Simulation summary

compound	symmetry	functional	result	experiment
RhSr₂Zn₂	C2/m, No. 12	r2SCAN meta-GGA	absorption of a small sphere in water (400 to 700 nm) 24 μm²/μm³; absorption of a small sphere in water (700 to 1350 nm) 7.4 μm²/μm³	-
uranium(IV) silicate	I4₁/amd, No. 141	r2SCAN+U shifted to the HSE06 gap	refractive index at 589 nm (across c) 1.91; refractive index at 589 nm (along c) 1.95	refractive index = 1.83 (coffinite, at 589 nm, average index, synthetic)
Tl4S3	P21/c	r2SCAN+rVV10	electron mass (at 3° from [10−1]) 0.41 m_e; electron mass (along b) 0.53 m_e; electron mass (at 5° from [101]) 1.6 m_e	-
InPd₂Tb₂	P4/mbm, No. 127	r2SCAN meta-GGA	quadrupole coupling size (In) 160 MHz; highest NQR line (In) 26.6 MHz	-
AgCl₆Cs₂Sn	I4/mmm, No. 139	r2SCAN+rVV10	resistivity times mean free path along worst axis 62.0 ×10⁻¹⁶ Ω m²	-
Ac₂LiSe₆U	R3, No. 146	r2SCAN+rVV10	field gradient Vzz (Li) 0.026 ×10²¹ V/m²; field gradient's asymmetry (Li) 0.00; quadrupole coupling size (Li) 0.025 MHz; highest NQR line (Li) 0.013 MHz	-
CCuNa₅O₅	Pmm2, No. 25	r2SCAN meta-GGA	electron effective mass 0.76 m_e	-
AgCe₂Cs₃Se₆	C2/m, No. 12	r2SCAN+rVV10	mean Bader charge (Cs) 0.77 e; mean Bader charge (Ag) 0.44 e; mean Bader charge (Ce) 1.87 e; mean Bader charge (Se) -1.08 e	-
Ni₄RhTi	P6/mmm, No. 191	r2SCAN meta-GGA	permittivity at 633 nm (ε1) 0.36; permittivity at 633 nm (ε2) 38	-
Na4IrO5	I4	r2SCAN meta-GGA	hole mass (in the ab plane) 8.5 m_e	-
iron ditelluride	Pa3̄, No. 205	r2SCAN meta-GGA	states at the Fermi level per eV per atom of its element (Fe 3d) 0.84; states at the Fermi level per eV per atom of its element (Te 5s) 0.008; states at the Fermi level per eV per atom of its element (Te 5p) 0.23	-
Ba₄BiPd	C2/c, No. 15	r2SCAN meta-GGA	resistivity times mean free path along worst axis 92.5 ×10⁻¹⁶ Ω m²; spin polarisation of current 4 %	-